Simulation summary

Ni in P6₃/mmc (ferromagnetic) was studied in r2SCAN, where its magnetization M equals 0.70 Bohr magnetons per atom. Experimentally, Ni (Fm-3m) has a saturation moment per atom of 0.6 μB (bulk). EuCo9Si2 in I41/amd was studied in PBE+U, where its magnetization M equals 0.26 Bohr magnetons per atom. Within rev-vdW-DF2, MoSe₂Te₂V in P3m1 (+1% biaxial strain parallel to (0001)) is found to have a magnetization M of 0.13 Bohr magnetons per atom. Within PBE+U, Cr₈O₁₃Tl in R3̄ is found to have a magnetization M of 1.04 Bohr magnetons per atom. FeHSe₂ in Pnnm was studied in TPSS, where its magnetization M equals 0.22 Bohr magnetons per atom. Within PBE, lithiophilite (LiMnO₄P) (+1.2% biaxial strain parallel to (001)) is found to have a magnetization M of 0.71 Bohr magnetons per atom. Within PBE, MnNa₃P₂ in Ibam is found to have a magnetization M of 0.00 Bohr magnetons per atom. Within vdW-DF-cx, CrFe3O6 in R3 (on the lattice of TiFe3O6) is found to have a magnetization M of 0.75 Bohr magnetons per atom. Within PBE, FeGa₈Lu₂ in P4/mmm is found to have a magnetization M of 0.00 Bohr magnetons per atom. Co₃CuNi in R3m ([0001] axis strained uniaxially by -0.8%) was studied in PBE, where its magnetization M equals 1.09 Bohr magnetons per atom. Within PBE+U, Cs₃F₉FeZn₂ in P6₃/mmc is found to have a magnetization M of 0.27 Bohr magnetons per atom. Within r²SCAN+rVV10, LuMnRh₂ in Fm3̄m (at the lattice parameters of MnRh₂Ti) is found to have a magnetization M of 1.10 Bohr magnetons per atom.